Q: What does HSE06 give for H adatom on free-standing monolayer 2H-WSe₂ (remark: the same atoms are lower as another defect; such sites, shapes and spins missed their lab check)?
A: The elevation of the hydrogen atom above the sheet's outer plane of atoms with charge 0 is 1.15 Å, the Bader charge of H for the defect in charge state 0 is -0.08 e, the total magnetic moment (spin only) in charge state -1 is 0.0 μB, the separation between the H atom and its closest neighbour, Se, for q = -1 is 1.63 Å, the elevation of the hydrogen atom above the sheet's outer plane of atoms with charge -1 is 1.19 Å and the Bader charge of H for the defect in charge state -1 is -0.20 e.